Computed values

Crystal  Space group  Case  Method  Remark  Total magnetic moment per cell [Bohr magnetons]  Largest atomic spin magnetic moment [Bohr magnetons]
CaGe2O5  P-1, No. 2  substitutional silver impurity at the germanium site (site 3 of 3), site fraction 1/8  LDA  -  1  0.644
MgCdGe2P4  I-4, No. 82  substitutional silver impurity at the cadmium site, site fraction 1/5  MS-B86bl  doubtful: the moment doesn't fit the electron count, so bands are partly filled on this k-mesh  0.750  0.108